First-principles data

Formula & Symmetry & Case & Method & Remark & Result & experiment \\
\hline
Ti3TaC & Pm-3m & - & MACE-MPA-0 (machine-learned potential) & - & heat of formation -0.25 eV/atom & - \\
Hf$_{2}$Cu$_{2}$Si$_{2}$AsP & No. 99 & - & r²SCAN & - & N(E) within ~0.2 eV of E$_{F}$ 0.156 states/eV per atom & - \\
Pb2SnI6 & C2/m & - & MS2 & - & theoretical lowest direct bandgap 2.194 eV & - \\
Cd$_{4}$SnGeO$_{8}$ & No. 12 & - & optB86b-vdW & - & theoretical energy gap 0.30 eV & - \\
N & Immm & at 3 GPa & r2SCAN+D3(BJ) & - & lattice parameter a 3.187 Å; cell parameter along the b axis 4.254 Å; ρ$_{calc}$ 1.571 g cm⁻³; mean nearest-neighbour distance 1.106 Å; minimum distance from N to its nearest neighbors 1.106 Å; maximum first-shell bond length around nitrogen 1.106 Å & N2 (solid, Pa-3) at ambient pressure: density 1.026 g/cm³ (solid at low temperature) \\
BaSrCa$_{2}$P$_{2}$O & No. 107 & - & r²SCAN & - & lowest ω$_{opt}$(Γ) (< 0 if imaginary) 81.99 cm^-1 & - \\
Pd$_{2}$In$_{3}$ & No. 164 & - & optB88-vdW & - & volume per atom 20.6 Å^3/atom & - \\
AlSc$_{2}$In & No. 47 & in the MgSc$_{2}$In lattice & HSE & - & theoretical energy gap 0.00 eV & - \\
Ba$_{2}$HfS$_{4}$ & No. 139 & -2.25% (001) biaxial strain & HSE & - & theoretical energy gap 1.36 eV & - \\
Cs2Na2OIBr & I4mm & - & MACE-MPA-0 (machine-learned potential) & - & lowest ω$_{opt}$(Γ) (< 0 if imaginary) 32.26 cm^-1 & - \\
Mn$_{2}$AlSi$_{2}$ & No. 164 & - & GGA-PBEsol & not the ground state & lowest ω$_{opt}$(Γ) (< 0 if imaginary) 127.0 cm^-1 & - \\
FeAlH$_{6}$ & No. 148 & - & BEEF-vdW & - & volume per atom 7.7 Å^3/atom & - \\
stannite Cu$_{2}$CdSnSe$_{4}$ & - & - & HISS & - & theoretical lowest direct bandgap 1.010 eV & band gap 0.94 eV (stannite, 300 K, direct, average or recommended value) \\
V$_{2}$Sn$_{3}$S$_{7}$Se$_{3}$ & No. 156 & - & rVV10 & - & ρ$_{calc}$ 4.521 g cm⁻³; mean nearest-neighbour distance 2.560 Å; lattice parameter a 3.640 Å; lattice parameter c 29.42 Å; avg. NN distance at the V site (6 neighbors) 2.518 Å & - \\
Ti2NbTa3N6 & R3 & - & HSE & - & theoretical energy gap 0.00 eV & - \\
Pb$_{5}$SnS$_{5}$Se & No. 156 & +1.2% (0001) biaxial strain & HSE & - & theoretical lowest direct bandgap 0.714 eV & - \\
Ru$_{2}$GaAl & No. 123 & - & DFT-LDA & - & Debye temperature from elastic wave velocities 488.2 K & - \\
laitakarite (Bi$_{4}$Se$_{3}$) & - & +2% (0001) biaxial strain & rVV10 & - & lowest ω$_{opt}$(Γ) (< 0 if imaginary) 25.02 cm^-1 & - \\
Hg$_{2}$Al & No. 186 & - & r²SCAN & - & ρ$_{calc}$ 10.39 g cm⁻³; mean nearest-neighbour distance 2.797 Å; lattice parameter a 4.372 Å; lattice parameter c 8.264 Å; average distance from the Hg site to its first coordination shell 3.258 Å & - \\
Mo & - & +1.5% strain applied along the [001] axis & LAK & - & in-plane ρλ product 6.990 10⁻¹⁶ Ω m²; c-axis resistivity scaling figure of merit (ρ$_{0λ}$) 7.048 10⁻¹⁶ Ω m²; E$_{strained}$ − E$_{unstrained}$ 4.545 meV/atom; uniaxial stress (tension positive) 5.683 GPa & - \\
Ni4TeS3 & Pm & +1.5% uniaxial strain along [100], other dimensions held & r2SCAN+rVV10 & without LO-TO splitting & highest-frequency Γ mode without LO–TO splitting 362 cm^-1 & - \\
Ta2Hf5 & I4/mmm & - & GGA-PBEsol & without LO-TO splitting & highest-frequency Γ mode without LO–TO splitting 160 cm^-1 & - \\
LiIn$_{2}$AsS$_{2}$ & No. 119 & - & GGA-PBEsol & - & lowest ω$_{opt}$(Γ) (< 0 if imaginary) 51.12 cm^-1; orientation-averaged phonon thermal conductivity at 300 K 11.45 W m⁻¹ K⁻¹; basal-plane (⊥ c) lattice thermal conductivity at T = 300 K 14.07 W m⁻¹ K⁻¹; isotropic average of the lattice thermal conductivity tensor at 300 K in the absence of isotopic disorder 11.49 W m⁻¹ K⁻¹ & - \\
CuSbS & Pmn21 & - & GGA-PBEsol & - & N(E) within ~0.2 eV of E$_{F}$ 0.343 states/eV per atom; arithmetic mean of the Voigt and Reuss shear moduli 23.55 GPa; polycrystalline Young's modulus (Hill) 64.71 GPa; Drude plasma energy ħω_p averaged over directions 4.216 eV; direction-averaged ρλ 18.21 10⁻¹⁶ Ω m²; ν (Hill average) 0.374 & - \\
Mg$_{3}$La$_{3}$Sc$_{3}$CdIn$_{2}$ & No. 44 & - & MACE-MPA-0 (machine-learned potential) & - & heat of formation -0.26 eV/atom & - \\
Ir$_{3}$PtRh$_{4}$ & No. 166 & - & r2SCAN+SOC & - & N(E) within ~0.4 eV of E$_{F}$ 1.234 states/eV per atom; formation energy referenced to the R$\bar{3}$m phases of IrRh and PtRh 22.60 meV/atom & - \\
Pt$_{2}$Co$_{5}$NiGe$_{4}$ & No. 42 & - & r²SCAN & doubtful & heat of formation -0.09 eV/atom & - \\
Li$_{2}$MgCl$_{2}$Br$_{2}$ & No. 65 & - & MS1 & - & electron effective mass m* 0.36 mₑ & - \\
AgIn$_{2}$SnBi & No. 156 & - & OFR2 & - & volume per atom 26.8 Å^3/atom & - \\
rhombohedral ZnIn$_{2}$S$_{4}$ & - & +1.5% (0001) biaxial strain & r2SCAN+D3(BJ)-ATM & - & E$_{strained}$ − E$_{unstrained}$ 4.082 meV/atom; average in-plane stress (tensile positive) 1.873 GPa & - \\
CsAcTe$_{2}$ & No. 194 & - & GGA-PBEsol & - & volume per atom 44.3 Å^3/atom & - \\
K$_{2}$HgPbO$_{4}$ & No. 10 & - & EV93 & - & direction-averaged hole mass m$_{h}$ (harmonic mean) 1.504 mₑ & - \\